Computed values

| Formula | Space group | System | Theory | Remark | Volume [Å³ per atom] |
|---|---|---|---|---|---|
| MnFeCo | I4mm | -1% uniaxial strain along [110] | vdW-DF-cx | doubtful | 10.2 |